First-principles data

a shorted capacitor of polar (Pca21) Hf0.5Zr0.5O2 (001) on Ti-ended TiN(111) and under Al(111), 8 cation planes thick, ordered alloy, rock-salt TiN and fcc Al strained to fit the film, abrupt single-domain model, polarization counted from cubic fluorite, polarized away from the top interface, at the interface that the polarization points toward by r²SCAN+rVV10 (remark: not checked against measurements; the top electrode is strained by up to 6.9%; an electrode reconstructed; the film became distorted at an interface; the film reconstructed here) -> density of atomic contacts across the interface between film-side Zr and electrode-side Ti 12.6 per nm², shortest distance from a film zirconium atom to an electrode titanium atom 2.88 Å, mean interfacial bond length between film Zr and electrode Ti 3.31 Å